First-principles data

With DFT (r2SCAN), we obtain for PbGeSi2O8 [P3m1, #156] a calculated bandgap of 1.39 eV.
With SevenNet-0 (machine-learned potential), we obtain for Zn4SnO5 [R3m, #160] a C11 of 110.4 GPa, a C12 of 111.8 GPa, a C13 of 60.37 GPa, a C33 of 177.4 GPa and a C44 of -66.61 GPa.
With DFT (PBEsol), we obtain for Sr2AlNbO6 [P4/mmm] (remark: without LO-TO splitting) an ω_max(Γ) of 757 cm-1.
With DFT (r2SCAN), we obtain for In2TeO [R-3m, #166] a formation energy of -0.51 eV atom⁻¹.
With DFT (PBEsol), we obtain for Ag2CoSn [F-43m] a formation energy of 0.18 eV atom⁻¹.
Calculations on SnGe3S4 [Pm, #6] with DFT-LDA (remark: doubtful: it includes the strain energy of another functional's geometry) yield a formation energy of -0.40 eV atom⁻¹.
With PBE+U, we obtain for HfTiO4 [I-4m2] (at 20 GPa) (remark: without LO-TO splitting) an ω_max(Γ) of 750 cm-1.
With PET-OMAD-S (machine-learned potential), we obtain for half-Heusler BiCuMg [F-43m, #216] (remark: without LO-TO splitting) an ω_max(Γ) of 193 cm-1.